Simulation summary

Task: estimate the r²SCAN+rVV10, averaged at 300 K result for Cu₂Pb₃Si₂S₈ [C2, #5].
Answer: mean hole mass 2.71 mₑ